Computed values

compound; symmetry; case; method; result
HfTa4N3; #166; partner: GaN(10-10); r2SCAN with HSE06's edges; "n-type Schottky barrier height on GaN(10−10) (r2SCAN with HSE06 band edges) 1.44 eV; Schottky barrier height for holes φ_Bp at the GaN(10−10) contact, calculated with r2SCAN and HSE06 band-edge positions 1.76 eV"
ZnSb(100) (Pbca) covered by Si(110) (Fd-3m); -; -; r2SCAN+rVV10; "separation work 1.56 J m-2; shortest nearest-neighbor distance across the interface 2.34 Å; interface dipole Δ 0.535 eV"